DFT results

With rev-vdW-DF2, we obtain for pyridine adsorbed on bare Nb(110) (coverage 0.81 per nm², intact) (remark: the same calculation in r2SCAN+rVV10 missed its lab check) an adsorption energy (negative if bound) of -3.08 eV.
With optB88-vdW//rev-vdW-DF2, we obtain for IrCl(CO)3 on B/Ir(111) at an B precoverage of 21.3 atoms/nm² (1.03 nm² cell) (remark: the same calculation in rev-vdW-DF2 missed its lab check on clean surfaces; the surface itself rearranges; an adsorbed state may be short-lived; the search may have missed a lower arrangement of the layer) an adsorption energy (negative if bound) of -2.30 eV.
Calculations on CH3CH2OH on Cl/Ru(0001) at an Cl precoverage of 5.9 atoms/nm² (1.02 nm² cell) with r2SCAN+rVV10//rev-vdW-DF2 (remark: the same calculation in rev-vdW-DF2 missed its lab check on clean surfaces) yield an adsorption energy (negative if bound) of -1.16 eV and a change in adsorption energy from the clean surface (positive if weaker) of -0.14 eV.
Calculations on MoO2Cl2 adsorbed on Cl-precovered (7.4 nm⁻²) Si-terminated Mo3Si(110) (1.35 nm² cell) with RPBE//rev-vdW-DF2 (remark: the same calculation in rev-vdW-DF2 missed its lab check on clean surfaces; the layer rearranges into a higher form than its reference, and a lower one may exist) yield an adsorption energy (negative if bound) of 1.75 eV.
Calculations on Al(C2H5)2Br adsorbed on the ZrAl3(110) surface, D0₂₃ structure, Al-terminated with optB88-vdW//rev-vdW-DF2 (remark: the same calculation in rev-vdW-DF2 missed its lab check; some starts fell apart, so it may be short-lived) yield an adsorption energy (negative if bound) of -1.68 eV and a formation energy (against Al(s), HBr(g), CH4(g) and H2(g)) of -0.17 eV.
Calculations on Ti(CH3)Cl3 adsorbed on Si-terminated C54-TiSi2(111) precovered with 8.8 CH3 per nm² (1.36 nm² cell) with RPBE//rev-vdW-DF2 (remark: the same calculation in rev-vdW-DF2 missed its lab check on clean surfaces; the surface itself rearranges; an adsorbed state may be short-lived; it may split as it lands; may include a further rebuilding of the surface) yield an adsorption energy (negative if bound) of 0.14 eV.
With rev-vdW-DF2, we obtain for CF2O/Rh(100) (remark: this method missed its lab check; some starts fell apart, so it may be short-lived) an adsorption energy (negative if bound) of -0.75 eV and a formation energy (against H2O(g), CH4(g), HF(g) and H2(g)) of 2.01 eV.
With optB88-vdW//rev-vdW-DF2, we obtain for Al(CH3)-precovered (5.7 nm⁻²), Al-terminated Al3Ti(110) with adsorbed CH3 (1.4 nm² cell) (remark: the same calculation in rev-vdW-DF2 missed its lab check on clean surfaces; the layer rearranges into a lower form than its reference; the search may have missed a lower arrangement of the layer) an adsorption energy (negative if bound) of -2.09 eV and a change in adsorption energy from the clean surface (positive if weaker) of -0.14 eV.
Calculations on MoO2Cl2 adsorbed on fluorinated bixbyite Y2O3(111) with 9.3 F per nm² (coverage 0.52 per nm², intact) with rev-vdW-DF2//r2SCAN+rVV10 (remark: not checked against measurements; one of several forms of this termination) yield an adsorption energy (negative if bound) of -1.74 eV.
Calculations on atomic Cl on NbSi2(10-12), Si termination, precovered by 13.7 Si per nm² (1.53 nm² cell) with optB88-vdW//rev-vdW-DF2 (remark: the same calculation in rev-vdW-DF2 missed its lab check on clean surfaces; the surface itself rearranges; the layer has a lower arrangement that the search missed) yield an adsorption energy (negative if bound) of -3.76 eV and a change in adsorption energy from the clean surface (positive if weaker) of -0.09 eV.
Calculations on EtOH adsorbed on GaAs(110), with one OH on each top Ga and one H on each top As (coverage 0.74 per nm², intact) with r2SCAN+rVV10 (remark: not checked against measurements; the surface is metastable, as it has a lower form) yield an adsorption energy (negative if bound) of -0.84 eV.
Calculations on TaCl5 adsorbed on Ta-precovered (17.9 nm⁻²) Al-terminated Al3Ta(110) (1.4 nm² cell) with RPBE//rev-vdW-DF2 (remark: the same calculation in rev-vdW-DF2 missed its lab check on clean surfaces; an adsorbed state may be short-lived; it may split as it lands) yield an adsorption energy (negative if bound) of -4.89 eV and a change in adsorption energy from the clean surface (positive if weaker) of -3.96 eV.